First-principles data

HSE06 ΔSCF on r2SCAN+rVV10 geometries gives a C atom (in a molecule with no bond to the surface; bonded to 3 H and C; one of 3 alike) of intact adsorbed (2,4-dimethylpentadienyl)(ethylcyclopentadienyl)ruthenium on β-Si3N4(0001) with 6.0 NH2 and 6.0 NH per nm² (coverage 0.67 per nm²) (remark: its lab check passed, but had no case like this) a C 1s BE (vs. E_vac of the adsorbate-free surface, one-point calibration to experiment) of 289.81 eV.
r2SCAN ΔSCF on r2SCAN+rVV10 geometries gives a C atom (in a molecule with no bond to the surface; bonded to 2 H, N and C) of intact adsorbed HNEtMe on OH-terminated α-cristobalite SiO2(101) bearing 4.9 single Si–OH groups per square nanometer (surface concentration Γ = 0.61 nm⁻²) (remark: its lab check passed, but had no case like this; at best metastable, as a reacted form is lower) a C 1s BE (vs. E_vac of the adsorbate-free surface, one-point calibration to experiment) of 291.63 eV.
HSE06 ΔSCF on r2SCAN+rVV10 geometries gives a C atom (in C5H7O2; bonded to O and 2 C; one of 2 alike) of reacted acetylacetone (enol) (split into C5H7O2 (on Al) and H (on O)) on bare amorphous Al2O3 substrate (surface concentration Γ = 0.90 nm⁻²) (remark: one small patch, and a learned potential made the glass; other products may be lower; less sure, as electrons probably drifted into a level that the hole pulls down) a C 1s BE (vs. E_vac of the adsorbate-free surface, one-point calibration to experiment) of 293.56 eV.
PBEsol ΔSCF on r2SCAN+rVV10 geometries predicts that a C atom (bonded to 2 H, C and S) of intact adsorbed EtSH on monoclinic HfO2(001) after fluorination, with 7.6 F atoms/nm² in bridge sites (surface concentration Γ = 0.95 nm⁻²) (remark: its lab check passed, but had no case like this; one of several forms of this termination; the surface is metastable, as it has a lower form) has a C 1s BE (vs. E_vac of the adsorbate-free surface, one-point calibration to experiment) of 291.17 eV.
HSE06 ΔSCF on r2SCAN+rVV10 geometries predicts that a C atom (bonded to 3 H and N; C-N 1.47 Å; one of 2 alike) of intact adsorbed ZrCp(NMe2)3 on (2×1)-reconstructed Si(100) surface with each dimer atom capped by one F (surface concentration Γ = 0.85 nm⁻²) (remark: its lab check passed, but had no case like this; at best metastable, as a reacted form is lower) has a C 1s BE (vs. E_vac of the adsorbate-free surface, one-point calibration to experiment) of 291.39 eV.